crystal, case, method, remark, result
bare molybdenum(110), "reaction [C4H7O]* + Mo(PhEt)2 → [C4H7O]Mo(PhEt)* + PhEt (Mo(PhEt)2 = bis(ethylbenzene)molybdenum) at a full inhibitor layer of butanal (bound by butanal → C4H7O* + ½ H2; 5.9 per nm²), less one molecule per cell,, 1.54 nm² of surface per supercell", rev-vdW-DF2//r2SCAN+rVV10, not checked against measurements, E(separated products) − E(separated reactants) 2.48 eV
a-SiO2 with a surface OH coverage of 4.1 per nm², "reaction O-H* + SiMe2(NMe2)2 → O-SiMe2(NMe2)* + HNMe2 (SiMe2(NMe2)2 = bis(dimethylamino)dimethylsilane), 1.45 nm² of surface per supercell", rev-vdW-DF2//r2SCAN+rVV10, not checked against measurements; one patch of a glass that a learned potential made; the slab has a lower form, "reaction energy to the adsorbed products, relative to the separated reactants -1.51 eV; E(separated products) − E(separated reactants) -1.14 eV; product desorption energy 0.37 eV"
surface reaction CH3* + O* ⟶ CH2* + OH* on the Ru(0001) slab, -, RPBE//rev-vdW-DF2, not checked against measurements, reaction energy at infinite separation of the adsorbed species 0.55 eV